Calculated properties

interstitial O in amorphous InGaZnO4 (cooled at 270 K/ps), at a site where it rests at charge 0 as a peroxide ion, with O bonded to Ga at 1.95 Å, Zn at 2.02 Å, and O bonded to Zn at 1.95 Å, In at 2.15 Å
functional: DFT (r2SCAN)
remark: a learned potential made the glass; not checked against measurements, and a related check on crystals missed; a single hole may be bound too weakly; one site in one model
acceptor level (0/-) below Ec: 0.70 eV
double acceptor level (-/2-) below Ec: 1.04 eV
acceptor level (0/-) above Ev: 0.72 eV
double acceptor level (-/2-) above Ev: 0.37 eV